DFT results

PBEsol run on KY4Ge5 (Cmcm) finished: average volume per atom = 23.6 Å³/atom